Computed values

We ran HSE06 on Ta2Ni3Rh in R-3m and found that its K_0 is 247 GPa.